Computed values

1. Pt (platinum) [Fm-3m], freestanding (111) thin film (t = 0.68 nm), 3 layers of atoms, upper face decorated with ordered oxygen adatoms (7.5 nm⁻²), J ∥ [10-1], T = 300 K: RPBE on rescaled PBEsol geometries (remark: not checked against measurements) ballistic conductance per unit width 8.38 G₀/nm, area-normalized ballistic conductance 0.940 ×10¹⁵ S/m², per-area ballistic conductance ratio (G/A)/(G/A)_bulk 0.467, (σ/τ)/(σ/τ)_bulk at equal constant τ 0.281, G_bal/G_bal,clean along the same crystal direction 0.519
2. amorphous indium-gallium oxide (2:1 In:Ga), In atom (bonded to 5 O; to 6 O without the defect; 2.77 Å from the defect) at interstitial H (charge +1; as a hydroxyl; nearest metals In at 2.3 Å, In at 2.5 Å, In at 2.8 Å, In at 2.8 Å and In at 2.8 Å): r²SCAN (remark: such values missed their lab check, which had only other elements; a learned potential made the glass) nuclear quadrupole interaction constant C_Q(¹¹⁵In) -286 MHz, quadrupolar asymmetry parameter ηQ 0.51
3. a-Al2O3 (7.2 OH/nm²), C atom (in C12H31MoN4; bonded to 3 H and N; C-N 1.46 Å; one of 3 alike) of reacted Mo(NtBu)2(NMe2)2 (turned into C12H31MoN4 (with H from the slab, on O)), 0.45 nm⁻² coverage: PBEsol ΔSCF on r2SCAN+rVV10 geometries (remark: its lab check passed, but had no case like this; one small patch, and a learned potential made the glass; the surface is metastable, as it has a lower form; other products may be lower) C 1s core-level binding energy (CLBE, from the surface's pre-adsorption vacuum level, aligned to one measured peak) 290.53 eV
4. O interstitial near where Al2O3 meets the (0001) face of GaN, 3.8 Å into the amorphous Al2O3 from interface 1, the Ga face, (0001), of GaN against Al2O3, bonded to 2 Al + 1 Ga at charge 0, bonded to 2 Al + 1 Ga at charge -2: HISS (remark: one site in one model; includes a wider rearrangement of the stack; the defect moves or rebonds away from this site; the same calculation in HSE06 missed its lab check) trap energy ET − EV for the 0/-2 transition, with respect to the GaN valence band 1.25 eV
5. amorphous indium-zinc oxide (1:5 In:Zn), In atom (with a share of the trapped electrons; neighbours O at 2.16, 2.17 and 2.21 Å; nearest metal Zn at 2.77 Å; 1.7 Å from the defect) at an O vacancy (charge 0; the missing O was bonded to 2 In and 2 Zn; nearest metals In at 1.7 Å, Zn at 1.9 Å, Zn at 2.1 Å, In at 2.9 Å and Zn at 3.2 Å): LAK on r2SCAN geometries (remark: such values missed their lab check, which had only other elements; a learned potential made the glass; it may ionize in a larger cell) nuclear quadrupole interaction constant C_Q(¹¹⁵In) 332 MHz, quadrupolar asymmetry parameter ηQ 0.38
6. Sc-doped InGaZnO4 (R3m, 11.1% of Zn sites substituted, 1.4×10²¹ cm⁻³), Ga and Zn on separate crystal planes, periodically arranged neutral dopants, cell fixed to the undoped r2SCAN one, spin-orbit interaction omitted: TASK on r2SCAN geometries (remark: not checked against measurements) n/ND 1
7. reaction MoCp(CO)2(NO)* + O* → Mo(cyclo[CCHCHCHCH])(CO)2(NO)* + OH* on Mo(321) precovered with 10.8 O per nm², slab cell with a surface area of 1.67 nm²: harmonic transition-state theory on r2SCAN+rVV10//rev-vdW-DF2 (remark: the same calculation in rev-vdW-DF2 missed its lab check on clean surfaces' barriers; may be too fast, as any rise to the separated fragments isn't counted) log₁₀(k1/s⁻¹), forward step, per site with θ = 1 for each adsorbed reactant, T = 200 °C -16.9, log₁₀(k1/s⁻¹), forward step, per site with θ = 1 for each adsorbed reactant, T = 300 °C -11.7, log₁₀(k1/s⁻¹), forward step, per site with θ = 1 for each adsorbed reactant, T = 400 °C -8.0
8. V_O + 2H defect close to the β-Ga2O3(-201)/amorphous Al2O3 interface, 3.3 Å into β-Ga2O3 from interface 1: HISS (remark: one site in one model; the passivant doesn't stay bonded at the defect; includes a wider rearrangement of the stack; its depth differs with its charge; the same calculation in HSE06 missed its lab check) (+4/+2) defect level above EV of β-Ga2O3 2.31 eV
9. amorphous mixed oxide of indium, gallium and zinc in the atomic proportions 3:1:1, In atom (with a share of the trapped electrons; neighbours O at 2.15, 2.18, 2.24 and 2.26 Å; nearest metal Zn at 2.68 Å; 3.42 Å from the defect) at interstitial H (charge -1; as a hydroxyl; nearest metals In at 2.3 Å, Zn at 2.3 Å, Zn at 2.6 Å, In at 2.7 Å and In at 2.8 Å): LAK ΔSCF on r2SCAN geometries (remark: not checked against measurements; a learned potential made the glass; it may ionize in a larger cell; metals trap two of the electrons, and in HSE06 such forms are almost never as stable as charge +1; without the cell's charged background, about 0.2 eV higher per unit of positive charge) In 3d core-level binding energy shift relative to the In average in the defect-free film -0.48 eV
10. amorphous SiC:H with a hydrogen content of 42 at.% (simulation cell Si40C44H60), reaction Si-CH3 + HBr → Si-Br + CH4 of one molecule with one Si-CH3 bond, at one 1.89 Å bond picked as typical, with the attacked Si bonded to 3 C and 1 Si, and the leaving C to 3 H and 1 Si at angles of 107°, 107° and 119° to the bond: rev-vdW-DF2 on r2SCAN+rVV10 geometries (remark: not checked against measurements; the glass is a bond-switching model) energy of the pre-reaction complex relative to the gas-phase molecule and the bare glass -0.58 eV
11. amorphous In-Ga oxide (In:Ga = 1:5), O atom (neighbours Ga at 1.80 Å (which has 4 O), Ga at 1.95 Å (5 O), Ga at 2.12 Å (4 O); 2.65 Å from the defect) at an O vacancy holding one H (charge 0; as H on metal; the missing O was bonded to 1 In and 2 Ga; nearest metals Ga at 1.8 Å, Ga at 2.2 Å, In at 2.2 Å, Ga at 2.9 Å and Ga at 3.3 Å): HSE06 on r2SCAN geometries (remark: not checked against measurements; a learned potential made the glass; it may ionize in a larger cell; this form is never the stable one in HSE06) ¹⁷O Fermi contact term -34.2 MHz, principal ¹⁷O HFCC (smallest in magnitude) -26.7 MHz, oxygen-17 principal hyperfine parameter A of intermediate magnitude -26.9 MHz, ¹⁷O hyperfine coupling Azz (largest-magnitude principal value) -48.9 MHz
12. RuCl2(CO)3(ads) → RuCl2(CO)2(ads) + CO(ads) on the Al-terminated (100) surface of RuAl at a CH3 precoverage of 5.6 nm⁻², slab cell with a surface area of 1.07 nm²: r2SCAN+rVV10//rev-vdW-DF2 (remark: the same calculation in rev-vdW-DF2 missed its lab check on clean surfaces' barriers; the layer rearranges into a higher form than its reference, and a lower one may exist; it binds differently on the clean surface) transition-state destabilisation relative to the clean surface, both energies referenced to the gas (positive = less stable) 2.01 eV
13. Ga vacancy with added 2 H near the interface of Si3N4 on the polar faces of Al0.25Ga0.75N, site in Al0.25Ga0.75N, distance to interface 1 = 3.2 Å, Al0.25Ga0.75N(0001) metal face next to Si3N4: HISS (remark: one site in one model; a broken-symmetry spin state; not checked against measurements) EB (positive = exothermic binding) from 2 atomic H, same charge +1 on both sides of the reaction 8.86 eV
14. ZrO2(001) (monoclinic, hydroxylated, bridging OH at 7.5 nm⁻²), N atom (in C6H17HfN2O; bonded to 2 C and Hf; one of 2 alike) of the adsorbed product of the step O-Hf(NEtMe)3* + H2O → O-Hf(NEtMe)2(OH)* + HNEtMe (earlier: Hf(NEtMe)4 binds at O-H and loses NEtMe as HNEtMe), 0.93 nm⁻² coverage: r2SCAN+rVV10 (remark: the product may have lower forms) distance from N to its nearest bonded C neighbour 1.45 Å, max. N-C bond distance 1.46 Å, N–Hf bond length 2.07 Å, height relative to the topmost heavy atom of the surface before adsorption 2.7 Å
15. bare TiN(100), ordered monolayer of the thiol C7H8S (R-SH → RS* + ½ H2, R = benzyl), 3.2 molecules per nm², 2 per cell: r2SCAN+rVV10 on rev-vdW-DF2 geometries (remark: this kind of calculation missed its lab check; such changes were mostly too negative) Φ_coated − Φ_uncoated 1.14 eV
16. near-interface Ge dangling bond (three O neighbours) with an extra F, GeO2 on Ge(001), d_int = 3.6 Å (in a-GeO2, from interface #2): HSE (remark: one site in one model) total spin magnetisation in charge state 0 0.00 μ_B, shortest bond distance from the F atom, to a neighbouring Ge, charge state 0 1.708 Å, IAO partial charge on F (charge state 0) -0.52 e
17. breaking of the Si-N bond by F⁻(aq) in silicon nitride modeled as the cluster Si(NH2)2(OH)-NHSiH3, 1 M etchant, 6 more waters treated explicitly, associative channel: PBE0-D3(BJ)/SMD//B3LYP-D4 (remark: this method missed its lab check; the change with temperature is unreliable; ωB97M-V's Si-N barriers are far below those from measured etch rates) log10 of the pseudo-first-order Eyring rate constant per bond in s⁻¹ at 80 °C and 1 mol/L etchant 4.3
18. amorphous SiO2 bearing F, in a rearranged configuration, one impact of a neutral 35 eV Ar atom, incident along the normal, aimed at a point 0.1 Å from the highest atom, which is F, on a line that passes 0.10 Å from F 0.8 Å above the top and 1.02 Å from Si 0.4 Å below the top, slab at 0 K, at the moment of the greatest force on the projectile: r2SCAN molecular dynamics (remark: the total energy wasn't well conserved; one trajectory, not a mean; a learned potential made the glass) E_kin,proj 13.84 eV
19. m-hafnium(IV) oxide, (Ca_Hf + S_O) complex, charge -1, spin 1/2, on the O site with 3 Hf at a mean 2.08 Å, about C1 symmetry, nucleus: O with 3 Hf at 2.08 to 2.15 Å, 2.57 Å from the atom with the most spin: HSE (remark: this charge is never the stable one; the sign means little, as η is near 1) nuclear quadrupole coupling constant of ¹⁷O -1.40 MHz, electric field gradient asymmetry parameter 0.93
20. Hf in place of one Ni atom 1.6 Å below the Ni/Si-terminated NiSi(010) surface, axes b < a < c, Hf relaxes off the site: BEEF-vdW on rescaled rev-vdW-DF2 geometries (remark: the same calculation in rev-vdW-DF2 missed its lab check on pure metals; metastable, as a structure with a displaced host atom lies lower) incorporation energy of Hf in place of Ni with respect to crystalline Hf and ferromagnetic crystalline Ni 0.57 eV, E_segr from a like site at 5.0 Å depth to this site (negative if exothermic) -1.50 eV
21. amorphous mixed oxide of indium, gallium and zinc in the atomic proportions 1:4:1, Zn atom (neighbours O at 1.92, 1.96 and 2.05 Å; H at 1.83 Å; nearest metal Ga at 2.61 Å; 1.83 Å from the defect) at an O vacancy holding one H (charge -1; as H on metal; the missing O was bonded to 1 In, 1 Ga and 2 Zn; nearest metals Zn at 1.9 Å, Zn at 2.0 Å, Ga at 2.2 Å, In at 2.2 Å and Ga at 3.4 Å): HSE06 ΔSCF on r2SCAN geometries (remark: not checked against measurements; a learned potential made the glass; metals trap two of the electrons, and in HSE06 such forms are almost never as stable as charge +1; includes a lasting rearrangement of the glass; without the cell's charged background, about 0.2 eV higher per unit of positive charge) Zn 2p core-level binding energy shift relative to the Zn average in the defect-free film 0.23 eV
22. F-covered Au(111) (3.4 F atoms per nm² on the terrace), etch step *AuF + *F → AuF2(g) (the Au is an adatom, and takes F from the terrace), 1.16 nm² slab cell: r2SCAN+rVV10 zero-point correction to the activation barrier (from an intermediate) -0.01 eV
23. Si (Fd-3m) with Zn on 1.56% of the Si sites (7.7×10²⁰ cm⁻³), periodic array of neutral dopants, at the undoped r2SCAN lattice: r²SCAN average linear lattice expansion if the cell were free to relax 0.036 %, Δa/a per unit doping concentration 0.46 Å^3
24. second intermediate in the aqueous cleavage of the Si-O bond of Si((CH2)3NH2)(OH)2-OSiH3 (a cluster model of a low-k film or a silane's monolayer) by acid hydrolysis with H3O⁺, 3 further explicit waters, etchant at 1 mol/L, associative path; at this point: adduct: B3LYP-D4/C-PCM Si–O(leaving group) distance 1.774 Å